{"compound": "CH3NH2* → CH2NH2* + H* on the Si-terminated (10-11) surface of hexagonal MoSi2", "method": "optB88-vdW//rev-vdW-DF2", "remark": "the same calculation in rev-vdW-DF2 missed its lab check", "activation barrier from the adsorbed reactant [eV]": 1.58, "energy of the transition state relative to the gas-phase reactant [eV]": 0.31}